ZnTiSiO5 [Cc], Bi substitutional on Si, 1 in 4 / HSE / calculated largest spacing between adjacent energy levels near the Fermi level 1.961 eV / calculated E_gap (HOMO-LUMO) 1.357 eV / net spin magnetic moment per cell 1 Bohr magnetons / largest single-site spin moment (m_max) 0.214 Bohr magnetons
scheelite-type BaWO4 [I41/a], Ir substituting for W, 1 in 4 / HSE / calculated E_gap (HOMO-LUMO) 1.835 eV / net spin magnetic moment per cell 1 Bohr magnetons / largest single-site spin moment (m_max) 0.464 Bohr magnetons
ScZrFeSi2 [C2/m] / r²SCAN / density of states N(E) averaged over approximately E_F ± 0.4 eV 0.609 states/eV per atom
Ta2Mo [P-3m1], Zr substitutional on Ta (next to 6 Mo and 2 Ta), 1 in 24 / r2SCAN+SOC / density of states N(E) averaged over approximately E_F ± 0.4 eV 0.977 states/eV per atom
Mo5Ag [C2/m], (100) surface, 7.7 Å film / BEEF-vdW / WF 4.12 eV
Sr4Ca3 [I4/mmm], (101) surface, 9.1 Å film / r²SCAN / average nearest-neighbour interatomic distance 3.977 Å / film thickness t from the outermost nuclear positions 8.513 Å / shortest interatomic contact 3.854 Å
Ca5Ga [P4/mmm] / MACE-MPA-0 (machine-learned potential) (remark: without LO-TO splitting) / highest Γ-point phonon frequency 159 cm-1
TaRh2Al [I4/mmm], (100) surface, 4.0 Å film / LDA / density of states N(E) averaged over approximately E_F ± 0.2 eV 1.185 states/eV per atom
Ag2BiAlS4 [Pmn21], Pt substitutional on Ag, 1 in 8 / r²SCAN (remark: doubtful: the cells may differ in a second way, such as a distortion that only some of them made, so their differences needn't come from the stated change) / average bond length at the dopant site (4 nearest neighbors) 2.491 Å
wurtzite zinc(II) selenide [P63mc], Sn substitutional on Se, 1 in 18 / r2SCAN+rVV10 / energy of substitution 4.09 eV
FeIr2Rh [Pmm2] / GGA-PBEsol (remark: not the ground state) / density of states N(E) averaged over approximately E_F ± 0.2 eV 1.167 states/eV per atom / mean carrier speed at the Fermi energy 3.379 10⁵ m/s / degree of spin polarisation around E_F -10.47 % / Hill-averaged shear modulus G_H 165.1 GPa / VRH-averaged elastic modulus E 413.8 GPa / largest single-site spin moment (m_max) 2.376 Bohr magnetons
Mg3Co4Si4 [I-43m] / GGA-PBEsol / density of states N(E) averaged over approximately E_F ± 0.4 eV 0.420 states/eV per atom
Ti5Si [Cmmm], (100) surface, 7.8 Å film / vdW-DF-cx (remark: doubtful: it includes the strain energy of another functional's geometry) / specific surface energy 2.14 J/m²
LaCrOSe2 [C2/m], Co substitutional on Cr (12-fold site), 1 in 6 / MS-PBEl / density of states N(E) averaged over approximately E_F ± 0.4 eV 0.077 states/eV per atom / degree of spin polarisation around E_F 51.07 % / net spin magnetic moment per cell 15.22 Bohr magnetons / largest single-site spin moment (m_max) 2.998 Bohr magnetons
Y7CoIrTe2 [Cm] / r²SCAN / mean Co–neighbor distance (7 nearest neighbors) 2.873 Å / mean Ir–neighbor distance (7 nearest neighbors) 2.894 Å
CrIr5 [Cmmm], (010) surface, 22.7 Å film / GGA-PBEsol / WF 5.35 eV
TaMo3S7Se [P3m1], Br substituting for S (site 3 of 7), 1 in 28 / rVV10 / density of states N(E) averaged over approximately E_F ± 0.4 eV 0.145 states/eV per atom
Co3Al [P-6m2], (11-20) surface, 3.8 Å film / r²SCAN / density of states N(E) averaged over approximately E_F ± 0.2 eV 0.707 states/eV per atom / degree of spin polarisation around E_F -52.28 % / largest single-site spin moment (m_max) 2.061 Bohr magnetons
Zr4In2N [I41/amd] / GGA-PBEsol / ΔE_f -0.82 eV/atom
NbTeI3 [P2/c], freestanding sheet, 1 layer / r2SCAN+D3(BJ) / average nearest-neighbour interatomic distance 2.799 Å / thickness excluding van der Waals radii 6.009 Å / a 7.229 Å / unit cell dimension b 13.70 Å
TaAu4 [C2/m] / r²SCAN / density of states N(E) averaged over approximately E_F ± 0.4 eV 0.608 states/eV per atom
Hf4TiN5 [I4/m] / HSE / density of states N(E) averaged over approximately E_F ± 0.2 eV 0.291 states/eV per atom
Au2Si [Fm-3m] / OFR2 / density of states N(E) averaged over approximately E_F ± 0.4 eV 0.376 states/eV per atom
Hf3Au5 [P4/mmm], (110) surface, 7.4 Å film / r2SCAN+rVV10 / density of states N(E) averaged over approximately E_F ± 0.2 eV 0.574 states/eV per atom